DFT results

## Hf7IrO16 (space group P1), (10-1) surface
r2SCAN meta-GGA results
remark: may be polar
surface formation energy: 1.47 J/m²